Simulation summary

At the GGA-PBE level, omega-phase Ti (uniaxial [11-20] strain of +1%) shows a D(E) averaged from about 0.2 eV below to about 0.2 eV above EF of 0.983 states/eV per atom, an average Fermi velocity of 2.150 10⁵ m/s, an E_strained − E_unstrained of 0.829 meV per atom and a uniaxial stress σ (positive in tension) of 1.557 GPa.

According to GGA-PBEsol, PtPd3Ni2Si3 [Amm2, orthorhombic] (uniaxial [100] strain of +3%, laterally clamped) has a D(E) averaged from about 0.2 eV below to about 0.2 eV above EF of 0.235 states/eV per atom, an E_strained − E_unstrained of 8.186 meV per atom and a uniaxial stress σ (positive in tension) of 6.710 GPa.